Simulation summary

- Li3LuBr6 (R3): r2SCAN meta-GGA (remark: without LO-TO splitting) highest optical phonon frequency at Γ 262 1/cm
- Y2ZnIn (Amm2): HSE06 hybrid DFT density of states N(E) averaged over approximately EF ± 0.2 eV 0.588 states/eV per atom, Fermi velocity averaged over the Fermi surface 3.930 10⁵ m/s
- Tl2Li3I5 (C2/m): GGA-PBEsol (remark: doubtful) CBM effective mass 0.55 mₑ
- La2AuCu (P4/mmm): GGA-PBEsol ⟨ρλ⟩ (orientational average) 10.21 10⁻¹⁶ Ω m², basal-plane ρλ 9.261 10⁻¹⁶ Ω m², ρλ along the c-axis 12.84 10⁻¹⁶ Ω m², Poisson's ratio (Hill) 0.362, vL (polycrystal) 3.138 km/s, polycrystalline transverse sound velocity 1.460 km/s